First-principles data

Crystal, Space group, System, Theory, Remark, Result
OH-terminated m-ZrO2(-111) (4.5 bridging OH nm⁻²), -, "surface O atom (bonded to 3 Zr, and to Zr of the adsorbate; 1.9 Å below the adsorbate-free surface's top heavy atom) beside the adsorbed product of the step O-H* + (O)2Zr(NMe2)2* → (O)3Zr(NMe2)* + HNMe2 (earlier: Zr(NMe2)4 binds at O-H and loses NMe2 as HNMe2, then the grafted group loses NMe2 as HNMe2 to another O-H), at a coverage of 0.75/nm²", PBEsol ΔSCF on r2SCAN+rVV10 geometries, "its lab check passed, but had no case like this; the product may have lower forms", "O 1s core ionization energy (relative to the vacuum level of the surface with no adsorbate, calibrated using one experimental peak) 534.28 eV; ΔEB(O 1s) relative to the substrate line -0.55 eV"
β-Si3N4, P63/m, Ba on Si's site, DD-RSH-CAM, -, "nearest-neighbour Ba–N distance, charge state +1 2.43 Å; Ba displacement from the ideal lattice site, charge state +1 2.38 Å; nearest-neighbour Ba–N distance, charge state 0 2.43 Å; Ba displacement from the ideal lattice site, charge state 0 2.33 Å"
"hydroxylated monoclinic HfO2(-111), with 2.3 terminal OH and 2.3 bridging OH per nm²", -, "band of the bend of OH bonded to two Hf (the lower in wavenumber of 2 such; 2 modes per cell) at the reacting site after the step O-H* + MoF6 → O-MoF5* + HF, 1.3 nm² cell", rev-vdW-DF2, "not checked against measurements; other bonds also changed, which the equation doesn't show; the product may have lower forms", infrared intensity per cell for polarization perpendicular to the surface 25 km/mol
α-cristobalite SiO2(101) with 4.9 single Si-OH groups per nm², -, "reaction O-Sb(NMe2)2* + H2O → O-Sb(NMe2)(OH)* + HNMe2 (co-reactant's ligand exchange; following O-H* + Sb(NMe2)3 → O-Sb(NMe2)2* + HNMe2; the grafted Sb is bonded to one O of the surface), cell cross-section 1.63 nm² parallel to the surface", ωB97M-V//r2SCAN+rVV10, not checked against measurements, "adsorption energy prior to reaction, negative for binding -0.64 eV"
the reaction Pt(CH2CHCH2)* + H* → Pt* + CH3CHCH2* on Pt(111), -, -, rev-vdW-DF2, "the saddle is only one stage's, and another may be higher; DFT didn't follow the whole path", "Pt-C separation at the saddle point for the dissociating bond 2.20 Å; forming C-H bond distance at the TS 1.55 Å; magnitude of the imaginary vibrational wavenumber at the saddle point, slab kept rigid 752 cm^-1; Q_ads^TS (Bader, net) 0.15 e; zero-point energy correction to the forward activation energy 0.01 eV"
amorphous In-Ga-Zn oxide (In:Ga:Zn = 1:2:1), -, "O atom (neighbours Ga at 1.85 Å (which has 5 O), Zn at 1.93 Å (5 O), In at 2.06 Å (6 O)), defect-free, quenched sample 8, 1 eV broadening, energy scale calibrated to ZnO's measured peak", r2SCAN with a full core hole, not checked against measurements; a learned potential made the glass, peak absorption cross section at the oxygen K edge (1st peak out of 2) 1.07 Mb; peak absorption cross section at the oxygen K edge (2nd peak out of 2) 0.40 Mb
amorphous GaZnO_x (Ga/Zn = 1/1), -, "O atom (of a hydroxyl; neighbours Zn at 1.91 Å (which has 4 O), Zn at 1.99 Å (4 O), Ga at 2.35 Å (5 O); H at 0.993 Å; 0.99 Å from the defect) at interstitial H (charge +1; as a hydroxyl; nearest metals Zn at 2.2 Å, Zn at 2.5 Å, Ga at 2.7 Å, Zn at 2.7 Å and Ga at 2.8 Å)", r2SCAN with half a core hole, such values missed their lab check; a learned potential made the glass; includes a lasting rearrangement of the glass, O K-edge XAS onset shift vs. the same atom in the defect-free structure 1.64 eV; change in oxygen K-edge X-ray absorption centroid energy from that of the same atom without the defect 1.04 eV
fluorinated rutile GeO2(110) slab with a terminal F density of 5.6 nm⁻² and a bridging F density of 5.6 nm⁻², -, "etch step *GeF2 + *O + HF(g) + H2O(g) → *GeF2-F + *O-H + H2O(g) (HF splitting its H-F bond over GeF2 and O, with H2O as the proton's relay), initial-state d(Ge–O) = 1.84, 1.84, 1.86, 1.86 Å, d(Ge–F) = 1.92, 1.92 Å, 1.07 nm² surface cell", HSE06-D3(BJ)//r2SCAN+rVV10, not checked against measurements; sensitive to the slab's thickness, total binding energy of the two coadsorbed reactants relative to the free molecules and surface (negative if bound) -0.83 eV